r²SCAN with HSE06 band edges gives a fluorine vacancy defect (VF) in monoclinic Y₂SrF₈ (space group C2/m) (on the 8j site with fractional coordinates 0.19, 0.14, 0.57) (remark: further charges may be stable) a zero phonon line (hole capture at charge 0) of 7.54 eV, a relaxation energy (hole capture at charge 0) of 2.09 eV, a mean phonon energy (hole capture at charge 0) of 37 meV, a lower bound on the Huang Rhys factor (hole capture at charge 0) of 56.2, a classical barrier to nonradiative capture (hole capture at charge 0) of 3.57 eV and an emission peak if radiative (hole capture at charge 0) of 5.46 eV.

r²SCAN with HSE06 band edges predicts that a nitrogen vacancy defect (VN) in tetragonal Al₂MgSiN₄ (space group I4̄2m) has a zero phonon line (electron capture at charge +2) of 3.43 eV, a relaxation energy (electron capture at charge +2) of 1.03 eV, a mean phonon energy (electron capture at charge +2) of 63 meV, a lower bound on the Huang Rhys factor (electron capture at charge +2) of 16.4, a classical barrier to nonradiative capture (electron capture at charge +2) of 1.41 eV and an emission peak if radiative (electron capture at charge +2) of 2.40 eV.